* rhombohedral hexalithium uranate (Li6UO6) (#166), substitutional Cl impurity at the O site, 1 in 24: r2SCAN meta-GGA energy of substitution 1.9 eV
* Cd2Hg2STe3 (Pmm2), neutral Cu interstitial, 32-atom cell: HSE06 hybrid DFT calculated largest gap near EF 0.456 eV, calculated energy separation between the highest filled and lowest empty states 0.000 eV
* tetragonal Rh2PtIn (#139): HISS D(E) averaged from about 0.2 eV below to about 0.2 eV above EF 0.892 states/eV per atom, mean magnitude of the group velocity on the Fermi surface 3.317 10⁵ m/s
* tetragonal Ta2CrB2 (#127): r2SCAN meta-GGA D(E) averaged from about 0.4 eV below to about 0.4 eV above EF 0.265 states/eV per atom
* monoclinic Nb2As3 (#12): PET-OMAD-S (machine-learned potential) E_f -0.4 eV per atom
* monoclinic RuIr3 (#12), substitutional Au impurity at the Ir site (site 3 of 3), 1 in 24: r2SCAN meta-GGA energy of substitution 1.4 eV
* FePd2O6, neutral Pd-on-Fe antisite in a sheet, 36-atom cell: TM (remark: doubtful) conduction band minimum below the vacuum level 7.0 eV
* orthorhombic Cs2LiMnO4 (#36): r2SCAN meta-GGA maximum local spin moment 1.548 μB
* cubic NaSr2O6I (#225): GGA-PBEsol E_f -1.8 eV per atom
* ScPdAg (Cmcm): HSE06 hybrid DFT D(E) averaged from about 0.2 eV below to about 0.2 eV above EF 0.375 states/eV per atom
* MoO3-II (P21/m), Co substituting for Mo, 1 in 8: r2SCAN+rVV10 a 3.884 angstrom, b lattice parameter 3.663 angstrom, cell parameter along the c axis 7.028 angstrom, mean dopant–neighbour distance over the 4 closest atoms 1.778 angstrom, volume change per atom -1.604 %
* tetragonal AgBGeO4 (#82), neutral missing Ge atom, 28-atom cell: LDA+SOC (remark: doubtful: the moment doesn't fit the electron count, so bands are partly filled on this k-mesh) net μ_spin per cell 2.646 μB, maximum local spin moment 0.351 μB, max. abs. orbital moment on a single atom 0.077 μB
* monoclinic MgCd3S2Te2 (#8), (0 1 0) face, 6.5 Å film: r2SCAN meta-GGA surface formation energy 0.4 J/m2
* YTi2Co3 (P4/mmm), (110) surface, 8.4 Å film: vdW-DF-C09 (remark: doubtful: it includes the strain energy of another functional's geometry) surface formation energy 2.0 J/m2
* cubic EuHg (#221), (1 1 0) face, 8.1 Å film: r2SCAN meta-GGA magnetic moment per atom 3.6 Bohr magnetons per atom
* monoclinic NbCr2Se6 (#12), neutral missing Cr atom, 27-atom cell: r2SCAN+rVV10 D(E) averaged from about 0.4 eV below to about 0.4 eV above EF 0.342 states/eV per atom, electron spin polarization in an energy window around EF 52.72 %, net μ_spin per cell 13.12 μB, maximum local spin moment 2.912 μB